Computed values

Within DFT-r2SCAN, the Zr_Cu-H_i pair in Cu (copper) (space group Fm-3m) (108-site supercell, 3.13 Å apart, sharing 3 host neighbours, H beside 6 Cu) is found to have a relaxation volume change ΔV_rel on pairing of 0.3 Å³, a maximum displacement d_max of the host atoms of 0.12 Å, a net Bader charge of zirconium of 1.51 e, a minimum Zr-Cu distance of 2.61 Å, a displacement of Zr from the ideal lattice site of 0.04 Å and a net Bader charge of hydrogen of -0.27 e.